Calculated properties

indium niobate [Cmmm], (001)-plane biaxial strain: +2% by GGA-PBEsol → maximum first-shell Nb–neighbour separation r_max 2.010 angstrom, (001) out-of-plane strain -1.121 %
TiAlNb5Ru7 [Amm2], uniaxial strain ε = +2% along [010] by GGA-PBE → maximum first-shell Nb–neighbour separation r_max 3.349 angstrom, average transverse strain -0.675 %
Hf2ZrNbO8 [Amm2] by GGA-PBEsol → maximum first-shell Nb–neighbour separation r_max 2.335 angstrom
Ta2NbSe2Te4 [Cm], uniaxial strain ε = +1.5% along [001] by PBE+D3(BJ) → maximum first-shell Nb–neighbour separation r_max 3.168 angstrom, average transverse strain -0.314 %
NbAsI [Cm], uniaxial strain ε = -4.5% along [100] by GGA-PBE → maximum first-shell Nb–neighbour separation r_max 3.156 angstrom, average transverse strain 3.215 %
K2TaNbO6 [Amm2], +0.75% biaxial strain in the (001) plane by GGA-PBEsol → maximum first-shell Nb–neighbour separation r_max 2.067 angstrom, (001) out-of-plane strain -0.592 %
ordered NbAs0.25P0.75 [C2], uniaxial strain ε = +2% along [010] by GGA-PBEsol → maximum first-shell Nb–neighbour separation r_max 2.582 angstrom, average transverse strain -0.517 %
ordered NbAs0.5P0.5 [Imm2], uniaxial strain ε = -1.5% along [010] by GGA-PBEsol → maximum first-shell Nb–neighbour separation r_max 2.597 angstrom, average transverse strain 0.567 %
TaNbN2 [Pmm2] by GGA-PBE → maximum first-shell Nb–neighbour separation r_max 2.254 angstrom
Rb2TaNbO6 [Pmm2] by r²SCAN → maximum first-shell Nb–neighbour separation r_max 2.243 angstrom
NbVO4 [Pmn21], uniaxial strain ε = +1.5% along [010] by GGA-PBEsol → maximum first-shell Nb–neighbour separation r_max 2.168 angstrom, average transverse strain -0.595 %
HfTi2NbN4 [Pmm2], under 1.5 GPa pressure by GGA-PBE → maximum first-shell Nb–neighbour separation r_max 2.271 angstrom, volume change -0.544 %